Fr2AsOF5 [I4mm, tetragonal], neutral Fr vacancy, periodic cell with 36 atoms by r2SCANh -> theoretical widest band gap in the vicinity of the Fermi level 4.444 eV, theoretical E_LUMO − E_HOMO 0.166 eV, net spin magnetization integrated over the cell 1 μB, largest local magnetic moment (spin contribution) 0.324 μB